Computed values

Calculations on HfO6Ra2W in I4/mmm, tetragonal with r²SCAN+U yield a magnetic moment per atom of 0.00 Bohr magnetons per atom. Calculations on Zr2NiRh5B in I4mm with r2SCAN yield a magnetic moment per atom of 0.06 Bohr magnetons per atom. Calculations on Fe2O4Y in R-3m, rhombohedral with r²SCAN+U yield a magnetic moment per atom of 0.00 Bohr magnetons per atom. With r2SCAN, we obtain for AlAuBaSi2 in Imm2, orthorhombic a magnetic moment per atom of 0.00 Bohr magnetons per atom.